Computed values

crystal & system & method & distance from Sn to N (the 3 nearest N) [Å] & stretching force constant between Sn and N (the 3 nearest N) [eV/Å²] & distance from Sn to N (the 4th nearest N) [Å] & stretching force constant between Sn and N (the 4th nearest N) [eV/Å²] \\
\hline
aluminium nitride (AlN) & substitutional Sn impurity at the Al site ($\mathrm{Sn_{Al}}$), defect charge of -1 & HSE06 & 2.13 & 9.6 & 2.71 & 1.0 \\